| compound | space group | system | functional | remark | result |
|---|---|---|---|---|---|
| alpha-aluminum(III) oxide | R3̄c | Si dopant on an O site, charge state +4, off-site Si (interstitial–vacancy-like), free-carrier scattering neglected, defect concentration 1×10²⁰ cm⁻³ | PBEsol (partly with r²SCAN force constants) + T-matrix and Boltzmann transport | the same calculation in r2SCAN missed its lab check on dopants that give free carriers; the defect's scattering is probably a little low | average phonon-defect relaxation rate 1/τ at 2 THz, force-constant change only 4.1 ns⁻¹; average phonon-defect relaxation rate 1/τ at 3 THz, force-constant change only 27 ns⁻¹; average phonon-defect relaxation rate 1/τ at 4 THz, force-constant change only 230 ns⁻¹; average phonon-defect relaxation rate 1/τ at 6 THz, force-constant change only 330 ns⁻¹; average phonon-defect relaxation rate 1/τ at 8 THz, force-constant change only 290 ns⁻¹; average phonon-defect relaxation rate 1/τ at 12 THz, force-constant change only 290 ns⁻¹ |
| Ru(0001) (clean surface) | - | butylphosphonic acid adsorbed, cell footprint 1.01 nm² | transition-state theory on optB88-vdW//r²SCAN+rVV10 | not checked against measurements | activation energy for molecular desorption from the Arrhenius equation at 250 °C 1.55 eV; 150 °C rate constant for desorption as the intact molecule, as log10(k/s⁻¹) 0.4; 250 °C rate constant for desorption as the intact molecule, as log10(k/s⁻¹) 4.0; 350 °C rate constant for desorption as the intact molecule, as log10(k/s⁻¹) 6.4; 450 °C rate constant for desorption as the intact molecule, as log10(k/s⁻¹) 8.1 |
| amorphous indium gallium zinc oxide with an atomic ratio of In:Ga:Zn = 5:1:6 | - | H atom (neighbours In at 1.71 Å (which has 3 O), In at 2.25 Å (5 O), In at 2.45 Å (5 O); nearest O at 2.37 and 2.60 Å) at an O vacancy holding one H (charge +1; as H on metal; the missing O was bonded to 4 In; nearest metals In at 1.9 Å, In at 2.3 Å, In at 2.3 Å, In at 2.4 Å and In at 3.8 Å) | LAK on r²SCAN geometries | such values missed their lab check, which had only other elements; a learned potential made the glass | ²H quadrupole coupling constant C_Q 0.066 MHz; electric field gradient asymmetry parameter 0.16 |
| amorphous HfO₂/amorphous InGaZnO₄ heterostructure | - | O atom (bonded to 2 Zn at 1.85 to 1.89 Å and 1 In at 2.01 Å; 2.8 Å from the defect's centre; 0.2 Å into the amorphous InGaZnO4 from the interface) at an O vacancy with added F (charge +1; 2.6 Å into the amorphous InGaZnO4 from the interface) in a stack | HSE06 ΔSCF | atoms' shifts narrowly missed their lab check; one small model of the interface; includes a wider rearrangement of the stack | O 1s chemical shift relative to the same atom in the absence of the defect 0.53 eV |